| Crystal | Space group | Theory | Result | lab value |
|---|---|---|---|---|
| monoclinic RhFe$_2$Cl$_8$ | Cm | r²SCAN+U+rVV10 | energy above hull 110 meV/atom; density 3.04 g/cm³ | - |
| KZnP3O9 | R3 | r2SCAN meta-GGA | electron mass (in the ab plane) 0.53 m_e; electron mass (along c) 0.55 m_e | - |
| CaPd4In6 | I-42m | r2SCAN meta-GGA | electrons per atom (filled shells, Pd 4d) 9.3; band centre from the Fermi level (filled shells, Pd 4d) -3.25 eV; electrons per atom (filled shells, In 5s) 1.2; band centre from the Fermi level (filled shells, In 5s) -5.34 eV; electrons per atom (filled shells, In 5p) 2.0; band centre from the Fermi level (filled shells, In 5p) -2.75 eV | - |
| Zr3SbN | Cmcm | r2SCAN meta-GGA | colour CIELAB (L*) 77; colour CIELAB (a*) 0.00; colour CIELAB (b*) 8; colour CIELAB (C*) 8 | - |
| Mg8Au2In3 | Cmmm | r2SCAN meta-GGA | electrons per atom (filled shells, Au 5d) 9.8; band centre from the Fermi level (filled shells, Au 5d) -5.26 eV; electrons per atom (filled shells, In 5s) 1.5; band centre from the Fermi level (filled shells, In 5s) -5.51 eV; electrons per atom (filled shells, In 5p) 3.1; band centre from the Fermi level (filled shells, In 5p) -2.56 eV | - |
| monoclinic Ga$_3$RuY$_3$ | C2/m | r2SCAN meta-GGA | elastic constant (C11) 106 GPa; elastic constant (C12) 78.9 GPa; elastic constant (C13) 47.7 GPa; elastic constant (C22) 113 GPa; elastic constant (C23) 57.9 GPa; elastic constant (C33) 148 GPa | - |
| AgCuRuO4 | Imma | r2SCAN meta-GGA | nearest neighbours (Cu–O) 1.95 Å; nearest neighbours (Ru–O) 1.97 Å; nearest neighbours (Ag–O) 2.23 Å | - |
| monoclinic Am$_5$As$_2$O$_{10}$Cl | C2/m | r²SCAN shifted to the HSE06 gap | calculated onset above band gap 0.10 eV; onset of direct absorption at 10 per μm 2.74 eV; direct absorption at 589 nm 0.00 per μm; efficiency of an ideal solar cell 0.5 μm thick by direct absorption 8.3 % | - |
| Y2HfInN | P4/mmm | r2SCAN meta-GGA | reflectance (450 nm) 52 %; reflectance (550 nm) 54 %; reflectance (633 nm) 53 %; reflectance (650 nm) 53 % | - |
| rhombohedral Zn$_3$Pd$_4$Zr | R$\bar{3}$m | r2SCAN meta-GGA | bulk modulus 155 GPa | - |
| triclinic AgP$_2$F$_{12}$ | P$\bar{1}$ | r²SCAN+rVV10 | effective density of valence states at 300 K 6.7e+20 per cm³; distance to the next valence band of its spin 0.51 eV; distance to the valence top of the other spin 0.14 eV | - |
| tetragonal PdS | P4$_2$/mmc | r2SCAN meta-GGA | elastic constant (C11) 160 GPa; elastic constant (C12) 46.1 GPa; elastic constant (C13) 102 GPa; elastic constant (C33) 247 GPa; elastic constant (C44) 12.0 GPa; elastic constant (C66) 7.7 GPa | - |
| tetragonal ZrCd$_2$F$_8$ | I$\bar{4}$2m | r2SCAN meta-GGA | formation energy -3.19 eV per atom | - |
| NiPt2 | Pnma | r2SCAN meta-GGA | magnetisation 0.46 T; spin polarisation at Fermi level -29 % | - |
| Ra2InRuO6 | Fm-3m, #225 | HSE06 hybrid DFT | calculated least direct gap 2.48 eV | - |
| Sr4IrAu | P4/mmm | r2SCAN meta-GGA | bulk modulus 35 GPa | - |
| triclinic Li$_3$CoB$_2$O$_6$ | P$\bar{1}$ | r²SCAN+U | formation energy -2.25 eV per atom | - |
| monoclinic SrAg$_2$Cs$_2$I$_6$ | C2/m | r²SCAN+rVV10 | electrons per atom (filled shells, Cs 5p) 6.0; band centre from the valence band top (filled shells, Cs 5p) -7.71 eV; electrons per atom (filled shells, Ag 4d) 9.9; band centre from the valence band top (filled shells, Ag 4d) -2.94 eV; electrons per atom (filled shells, I 5p) 5.6; band centre from the valence band top (filled shells, I 5p) -1.47 eV | - |
| La2AgSe | Cmcm | r²SCAN+rVV10 | permittivity at 633 nm (ε1) -2.2; permittivity at 633 nm (ε2) 6.5 | - |
| triclinic CoCuAs$_2$O$_7$ | P1 | r²SCAN+U | largest spin moment within a sphere 2.57 μB | - |
| monoclinic PaYSe$_4$ | C2/m | r²SCAN+rVV10 | mean Bader basin volume (Y) 15.3 Å³; mean Bader basin volume (Pa) 20.0 Å³; mean Bader basin volume (Se) 36.4 Å³ | - |
| triclinic Ti$_2$CrNa$_2$Se$_6$ | P$\bar{1}$ | r2SCAN meta-GGA | site moments (Cr) 2.89 μB; site moments (Ti) 0.48 μB | - |
| monoclinic U$_2$SrBa$_3$O$_9$ | C2 | r²SCAN+U | electron density of states mass 6.5 m_e; effective density of conduction states at 300 K 4.2e+20 per cm³; distance to the next conduction band of its spin 0.02 eV; hole density of states mass 32 m_e; effective density of valence states at 300 K 4.6e+21 per cm³; distance to the next valence band of its spin 1.20 eV | - |
| rhombohedral Co$_{16}$TiY$_2$ | R3m | r2SCAN meta-GGA | nearest neighbours (Ti–Co) 2.36 Å; nearest neighbours (Co–Co) 2.37 Å; nearest neighbours (Y–Co) 2.95 Å | - |
| orthorhombic PdRa$_2$O$_3$ | Immm | r²SCAN shifted to the HSE06 gap | refractive index at long wavelengths 2.21; electronic permittivity 4.89; refractive index at 589 nm 2.33; birefringence at long wavelengths 0.243; birefringence at 589 nm 0.317; onset of direct absorption at 1 per μm 2.91 eV | - |
| orthorhombic (NH$_4$)$_2$Cd$_3$(SO$_4$)$_3$(OH)$_2$·2H$_2$O | Cmc2$_1$ | r²SCAN+rVV10 | energy above hull 0.0 meV/atom; cohesive energy 3.86 eV/atom; density 3.34 g/cm³ | - |
| RbGd(NH2)4 | C2/c | r2SCAN meta-GGA | distance to the next valence band of its spin 0.01 eV | - |
| triclinic CaB$_3$O$_3$(OH)$_5$·H$_2$O | P$\bar{1}$ | r²SCAN+rVV10 | shear modulus 23.7 GPa; Young's modulus 59.6 GPa; Poisson ratio 0.26; density 2.22 g/cm³; hydrostatic bulk modulus 38.5 GPa; universal anisotropy index 1.1 | density = 2.12 g/cm³ (meyerhofferite, specific gravity of mineral) |
| perovskite ScTbO$_3$ | - | r2SCAN meta-GGA | mean Bader charge (Tb) 2.17 e; mean Bader charge (Sc) 2.07 e; mean Bader charge (O) -1.42 e | - |
| monoclinic C$_4$H$_6$ClCuN$_{10}$ | P2/c | r²SCAN+rVV10 | electron mass (along c) 5.1 m_e; electron mass (along b) 8.1 m_e | - |
| orthorhombic MgBaF$_4$ | Cmc2$_1$ | r²SCAN shifted to the HSE06 gap | onset of direct absorption at 1 per μm 9.36 eV; calculated onset above band gap 0.04 eV; onset of direct absorption at 10 per μm 10.06 eV; direct absorption at 589 nm 0.00 per μm; efficiency of an ideal solar cell 0.5 μm thick by direct absorption 0.0 % | - |
| orthorhombic InAuPt | Pmc2$_1$ | r2SCAN meta-GGA | states at the Fermi level 0.29 per eV per atom | - |